{"formula": "baddeleyite-type hafnium oxide", "case": "C at the O position, O site, CN = 4 (Hf), d_avg = 2.20 Å, M = 1 μB (q = +1), 0 μB (q = 0), metastable at q = +1", "xc": "r²SCAN + one-dimensional multiphonon theory with HSE06 coupling", "remark": "one charge is never the lowest (negative U); the spin is unsure; other routes probably dominate; depends on where the coupling is taken; such values missed their lab check badly, and real capture can be far faster", "direct multiphonon capture cross-section at 300 K (electron capture at charge +1) [cm²]": 4.9e-18}
{"formula": "Hf0.5Zr0.5O2:Sr (Pca2₁, 6.25% cation-site substitution, 3.12% of O sites vacant for charge balance)", "case": "(111)-oriented film at +2% biaxial strain, single Hf15Zr15Sr2O62 special quasirandom structure", "xc": "r²SCAN+rVV10", "effective coordination number of O": 3.2, "mean bond length of O [Å]": 2.143}